{"compound": "monoclinic ZrO2", "space_group": "P21/c", "system": "Al on Zr's site next to Sc on Zr's site, charge -1, spin 1/2, about C1 symmetry, nucleus: Zr with 7 O at 2.06 to 2.31 Å, 4.01 Å from the atom with the most spin", "method": "PBEsol on HSE06 geometries", "remark": "this charge is never the stable one", "C_Q(⁹¹Zr) [MHz]": -36.4, "integrated spin magnetization in the atom's Voronoi volume [electrons]": -0.001}
{"compound": "ordered Hf0.5Zr0.5O2", "space_group": "Pc", "system": "defect pair of substitutional fluorine on the oxygen site and substitutional nitrogen on the oxygen site (F_{O}–N_{O}), polar orthorhombic phase, Hf and Zr in alternate (001) planes, charge -1, spin 1/2, on the O site with 1 Hf and 2 Zr at a mean 2.11 Å and the O site with 2 Hf and 2 Zr at a mean 2.19 Å, about C1 symmetry, nucleus: Zr with 7 O at 2.08 to 2.21 Å, 3.31 Å from the atom with the most spin", "method": "DD-PBE0 on HSE06 geometries", "remark": "not checked against measurements", "C_Q(⁹¹Zr) [MHz]": 11.9}